First-principles data

(101) surface of α-cristobalite SiO2 with a single-silanol density of 4.9 nm⁻², C atom (in C2H7O2Si; bonded to 3 H and Si; one of 2 alike) of the adsorbed product of the step O-SiMe2(NMe2)* + H2O2 → O-SiMe2(OOH)* + HNMe2 (earlier: SiMe2(NMe2)2 binds at O-H and loses NMe2 as HNMe2), adsorbate coverage of 0.61 per nm² / HSE06 ΔSCF on r²SCAN+rVV10 geometries (remark: its lab check passed, but had no case like this; the product may have lower forms) / core-level C 1s binding energy (from the vacuum level of the adsorbate-free surface, calibrated to one measured line) 290.02 eV
bare monoclinic HfO2(-111), C atom (in C2H6N; bonded to 3 H and N; C-N 1.46 Å) of reacted SiMe2(NMe2)2 (split into C4H12NSi (on Hf and O) and C2H6N (on Hf)), coverage 0.76 per nm² / PBEsol ΔSCF on r²SCAN+rVV10 geometries (remark: its lab check passed, but had no case like this; other products may be lower) / core-level C 1s binding energy (from the vacuum level of the adsorbate-free surface, calibrated to one measured line) 290.22 eV